DFT results

| Formula | Case | Functional | Remark | Result |
|---|---|---|---|---|
| H transfer from adsorbed NH3 to adsorbed acac, giving Hacac* + NH2*, on Ru(10-15) | Hacac: acetylacetone (enol), acac: acetylacetonate | harmonic transition-state theory on rev-vdW-DF2 | this method missed its lab check on barriers | log10 of the forward rate coefficient in s⁻¹ per surface site at 200 °C, for unit coverages of the reactants 3.7; log10 of the forward rate coefficient in s⁻¹ per surface site at 300 °C, for unit coverages of the reactants 5.2; log10 of the forward rate coefficient in s⁻¹ per surface site at 400 °C, for unit coverages of the reactants 6.2; log10(k_rev/s⁻¹) at 300 °C, per site at unit coverages 6.5 |
| step in which adsorbed HCOOH and adsorbed Cl react to give adsorbed HCOO and adsorbed HCl on Mo(110) | - | harmonic transition-state theory on RPBE//rev-vdW-DF2 | - | log10 of the forward rate coefficient in s⁻¹ per surface site at 200 °C, for unit coverages of the reactants 0.0; log10 of the forward rate coefficient in s⁻¹ per surface site at 300 °C, for unit coverages of the reactants 2.3; log10 of the forward rate coefficient in s⁻¹ per surface site at 400 °C, for unit coverages of the reactants 4.0; log10(k_rev/s⁻¹) at 300 °C, per site at unit coverages 10.3 |
| the reaction CH3C(CH2)(CH3)NH2* → CH3C(CH)(CH3)NH2* + H* on Ir(111) | - | harmonic transition-state theory on RPBE//rev-vdW-DF2 | - | log₁₀ of the forward rate constant kf (s⁻¹) at 200 °C 8.9; log₁₀ of the forward rate constant kf (s⁻¹) at 300 °C 9.7; log₁₀ of the forward rate constant kf (s⁻¹) at 400 °C 10.2; log10(k_rev/s⁻¹) at 300 °C, per site at unit coverages 7.2 |
| elementary step CHCC* → CH* + C2* on IrAl(110) with mixed Al/Ir termination | - | harmonic transition-state theory on rev-vdW-DF2 | this method missed its lab check on barriers | log₁₀ of the forward rate constant kf (s⁻¹) at 200 °C 4.1; log₁₀ of the forward rate constant kf (s⁻¹) at 300 °C 5.6; log₁₀ of the forward rate constant kf (s⁻¹) at 400 °C 6.7; log10(k_rev/s⁻¹) at 300 °C, per site at unit coverages 3.1 |
| RuH(PF3)(ads) → Ru(PF3)(ads) + H(ads) on Al-terminated RuAl(100) | - | harmonic transition-state theory on optB88-vdW//rev-vdW-DF2 | the same calculation in rev-vdW-DF2 missed its lab check on barriers | log₁₀ of the forward rate constant kf (s⁻¹) at 200 °C 4.8; log₁₀ of the forward rate constant kf (s⁻¹) at 300 °C 6.1; log₁₀ of the forward rate constant kf (s⁻¹) at 400 °C 7.1; log10(k_rev/s⁻¹) at 300 °C, per site at unit coverages 9.2 |
| H transfer from adsorbed N2H4 to adsorbed acac, giving Hacac* + NH2NH*, on Rh(111) | Hacac: acetylacetone (enol), acac: acetylacetonate | harmonic transition-state theory on RPBE//rev-vdW-DF2 | a lower minimum lies just before the saddle | log10 of the forward rate coefficient in s⁻¹ per surface site at 200 °C, for unit coverages of the reactants 9.3; log10 of the forward rate coefficient in s⁻¹ per surface site at 300 °C, for unit coverages of the reactants 9.8; log10 of the forward rate coefficient in s⁻¹ per surface site at 400 °C, for unit coverages of the reactants 10.1 |
| CHNH2* -> CHNH* + H* on γ-TiAl(110) with Al termination | - | harmonic transition-state theory on optB88-vdW//rev-vdW-DF2 | the same calculation in rev-vdW-DF2 missed its lab check on barriers | log₁₀ of the forward rate constant kf (s⁻¹) at 200 °C 4.8; log₁₀ of the forward rate constant kf (s⁻¹) at 300 °C 6.2; log₁₀ of the forward rate constant kf (s⁻¹) at 400 °C 7.2; log10(k_rev/s⁻¹) at 300 °C, per site at unit coverages -1.0 |
| dissociation of adsorbed SiHBr into adsorbed SiH and Br on Mo/Si-terminated tetragonal MoSi2(110) | - | harmonic transition-state theory on RPBE//rev-vdW-DF2 | - | log₁₀ of the forward rate constant kf (s⁻¹) at 200 °C 8.4; log₁₀ of the forward rate constant kf (s⁻¹) at 300 °C 9.2; log₁₀ of the forward rate constant kf (s⁻¹) at 400 °C 9.8; log10(k_rev/s⁻¹) at 300 °C, per site at unit coverages 6.3 |